When an O atom (in C8H8O2Ru; bonded to C; accepting an H bond from O; one of 2 alike) of the adsorbed product of the step Ru(chd)(CO)3 → Ru(chd)(CO)2* + CO (chd = 1,3-cyclohexadiene) on α-cristobalite SiO2(101) surface with 4.9 single silanol groups per nm² (adsorbed at an areal density of 0.61/nm²) is calculated with HSE06 ΔSCF on r2SCAN+rVV10 geometries (remark: not checked against measurements; the product may have lower forms), the core-level O 1s binding-energy shift (relative to O bonded to C in gaseous Ru(chd)(CO)3) is -0.99 eV. When an O atom (neighbours Ga at 1.83 Å (which has 4 O), Ga at 1.86 Å (5 O), Zn at 2.24 Å (4 O)) in amorphous 2:3:1 indium-gallium-zinc oxide (quenched structure 2, no defects) is calculated with LAK ΔSCF on r2SCAN geometries (remark: not checked against measurements; a learned potential made the glass), the core-level O 1s binding-energy shift (relative to its element's mean in the defect-free film) is -0.45 eV. We ran HSE06 ΔSCF on r2SCAN geometries on an O atom (of a hydroxyl; neighbours Ga at 1.93 Å (which has 4 O), In at 2.13 Å (5 O); H at 1.000 Å; 1.0 Å from the defect) at interstitial H (charge -1; as a hydroxyl; nearest metals Ga at 2.4 Å, In at 2.5 Å, Zn at 2.7 Å, In at 2.9 Å and In at 3.0 Å) in amorphous InGaZnO4 of low density (4.75 g/cm³) (remark: a learned potential made the glass; metals trap two of the electrons, and in HSE06 such forms are almost never as stable as charge +1; without the cell's charged background, about 0.2 eV higher per unit of positive charge) and found that its core-level O 1s binding-energy shift (relative to its element's mean in the defect-free film) is 0.64 eV. We ran r2SCAN ΔSCF on a F-on-O substitution in ordered Hf0.5Zr0.5O2 (space group Pc) (polar orthorhombic phase, Hf and Zr in alternate (001) planes, charge -1, on the O site with 2 Zr at 2.03 to 2.16 Å and 1 Hf at 2.13 Å, atom: O with 2 Zr at 2.08 to 2.21 Å, 2 Hf at 2.10 to 2.61 Å, 1 F at 2.44 Å and 2 O at 2.49 to 2.57 Å, 2.4 Å from the defect) (remark: such values missed their lab check) and found that its core-level O 1s binding-energy shift (relative to the same site in the perfect crystal) is -0.21 eV, its core-level O 1s binding-energy shift (relative to the mean over O's sites in the perfect crystal) is -0.43 eV, its initial-state part of the O 1s shift (relative to the same site in the perfect crystal) is -0.09 eV and its final-state (screening) part of the O 1s shift (relative to the same site in the perfect crystal) is -0.12 eV.